Computed values

With r2SCAN meta-GGA, we obtain for the point defect Na_Cd in zincblende cadmium sulfide a Bader charge on Na for defect charge state q = +1 of 0.85 e and a Bader charge on Na for defect charge state q = -1 of 0.84 e. Calculations on interstitial Na in anatase TiO2 (I41/amd) with r2SCAN meta-GGA yield a Bader charge on Na for defect charge state q = +1 of 0.84 e. Calculations on the point defect Na_i in HfO2 (hafnium oxide) (P42/nmc, no. 137) with r2SCAN meta-GGA (remark: this charge state isn't settled) yield a Bader charge on Na for defect charge state q = +1 of 0.82 e and a Bader charge on Na for defect charge state q = -1 of 0.82 e. With r2SCAN+rVV10, we obtain for Na on Mo's site in 2H-MoS2 (P63/mmc) (remark: this charge state isn't settled) a Bader charge on Na for defect charge state q = -1 of 0.81 e and a Bader charge on Na for defect charge state q = -2 of 0.81 e. Calculations on the point defect Na_i in Si2ON2 (disilicon dinitride oxide) (Cmc21, no. 36) with r2SCAN meta-GGA (remark: this charge state isn't settled) yield a Bader charge on Na for defect charge state q = -1 of 0.86 e and a Bader charge on Na for defect charge state q = -2 of 0.88 e. Calculations on Na on Ge's site in diamond-cubic Ge (Fd-3m) with r2SCAN meta-GGA yield a Bader charge on Na for defect charge state q = -1 of 0.81 e and a Bader charge on Na for defect charge state q = -3 of 0.79 e.